Calculated properties

| compound | symmetry | case | theory | remark | result |
|---|---|---|---|---|---|
| Ag3In | P63/mmc | (0001) surface, 9.5 Å film | SCAN+rVV10 | - | DOS near E_F (about ±0.2 eV) 0.343 states/eV per atom |
| CuSe₂Cl | P2₁/c | free-standing 2D crystal, 5 ML | r2SCAN+D3(BJ) | - | cleavage energy 0.35 J m⁻² |
| Cd4S3Te | R3m | (11-20) surface, 4.2 Å film | DFT-r2SCAN | - | EA 3.57 eV |
| VNiSi(1 0 0) slab | Pnma | slab thickness = 8.9 Å | DFT-PBEsol | - | spin polarisation in the vicinity of the Fermi level -5.44 %; maximum local spin moment 1.234 μ_B |
| NiNbO₄(1 1 0) slab | I4₁md | slab thickness = 9.3 Å | DFT-PBEsol | - | mean nearest-neighbour distance 1.878 Å; slab thickness d between the centres of the outermost atoms 8.869 Å; minimum interatomic distance 1.840 Å |
| ZrMoSi | Pnma | tungsten-for-molybdenum substitution (W_Mo), 25% W-doped | vdW-DF | - | DOS near E_F (about ±0.4 eV) 0.468 states/eV per atom |
| cubic Laves phase ZrCo₂ | - | lanthanum-for-zirconium substitution (La_Zr), substitution level 1/8 | DFT-HSE06 | doubtful: it includes the strain energy of another functional's geometry | ΔE_sub 1.16 eV |
| TaNb2WS8 | Imm2 | neutral S vacancy (site 1 of 4), 24-atom cell | optB88-vdW | doubtful: the cells may differ in a second way, such as a distortion that only some of them made, so their differences needn't come from the stated change | DOS near E_F (about ±0.4 eV) 0.519 states/eV per atom |
| IrAg₂Zn₅ | C2/m | neutral vacancy on the silver sublattice (V_Ag), periodic cell with 32 atoms | vdW-DF-cx | - | DOS near E_F (about ±0.4 eV) 0.303 states/eV per atom |
| Ta₂Mo₃ | I4/mmm | neutral vacancy on the molybdenum sublattice (V_Mo) (14-fold site), 25-atom simulation cell, Mo-rich chemical potentials | SOGGA | doubtful: it includes the strain energy of another functional's geometry | formation energy 4.46 eV |
| Zr₅Te₄ | I4/m | boron-for-tellurium substitution (B_Te), substitution level 1/12 | DFT-HSE06 | - | ΔE_sub 2.92 eV |
| ordered Ge₁.₅Si₁.₅N₄ | P-6 | neutral interstitial silicon (Siᵢ), periodic cell with 28 atoms | DSH | - | theoretical width of the largest electronic gap close to E_F 3.418 eV; theoretical electronic gap between occupied and empty levels 1.589 eV |
| Ca₂RuSi₂(0 1 0) slab | C2/m | slab thickness = 6.4 Å | DFT-HSE06 | doubtful: it includes the strain energy of another functional's geometry | surface energy per unit area 1.27 J m⁻² |
| EuCoO3 | Pnma | - | DFT-r2SCAN | - | net spin moment 1.60 μ_B/atom |
| ordered CdS₀.₅Te₀.₅(1 0 0) slab | Pmn2₁ | slab thickness = 6.5 Å | BLYP+D3 | doubtful: it includes the strain energy of another functional's geometry | surface energy per unit area 0.53 J m⁻² |
| ordered Sn₀.₅Ge₀.₂₅Si₀.₂₅ | Pm | neutral antisite germanium on the silicon sublattice (Ge_Si) (next to 1 Ge and 3 Sn), periodic cell with 24 atoms | DFT-PBEsol | - | DOS near E_F (about ±0.4 eV) 0.098 states/eV per atom |
| Mg₃Y₃Pt₂Al | P-62m | - | DFT-PBEsol | - | volume 21.5 Å^3/atom |
| YPd₃Au₄(1 0 0) slab | Immm | slab thickness = 5.9 Å | DFT-HSE06 | - | theoretical band gap 0.00 eV |
| G-phase Ti₆Ni₇Al₁₆ | - | neutral antisite nickel on the titanium sublattice (Ni_Ti), periodic cell with 29 atoms | DFT-PBEsol | - | DOS near E_F (about ±0.4 eV) 0.509 states/eV per atom |
| AgAl₇ | R-3m | - | EAM (force field) | - | Hill shear modulus 27.18 GPa; aggregate Young's modulus Y (VRH) 73.59 GPa; c11 123.1 GPa; c12 66.78 GPa; c13 63.02 GPa; c33 123.6 GPa |
| ordered In₀.₅Ga₀.₅S₀.₅Te₀.₅ | - | neutral antisite tellurium on the sulfur sublattice (Te_S) in a sheet, periodic cell with 36 atoms | r2SCAN+D4 | - | theoretical width of the largest electronic gap close to E_F 2.049 eV; theoretical electronic gap between occupied and empty levels 2.049 eV |
| Ga₅AlN₃Sb₃(0 1 0) slab | Cm | slab thickness = 16.7 Å | rev-vdW-DF2 | - | theoretical lowest direct bandgap 0.883 eV |
| Cu₃Sn | P6₃/mmc | - | AM05 | - | DOS near E_F (about ±0.4 eV) 0.279 states/eV per atom |
| NbAuSe₂(10-10) slab | P6₃/mmc | slab thickness = 8.9 Å | optB88-vdW | doubtful: it includes the strain energy of another functional's geometry | surface energy per unit area 0.89 J m⁻² |